Simulation summary

crystal, case, method, remark, d(W–H) [Å], d_min(W–W) [Å], longest W–W bond [Å]
bare W(110) slab, "surface W atom (bonded to H and 10 W; level with the adsorbate-free surface's top heavy atom; one of 2 alike) beside reacted NH2 (split into NH (on W) and H (on W)), at a coverage of 0.88/nm²", r2SCAN+rVV10, other products may be lower, 1.99, 2.68, 3.16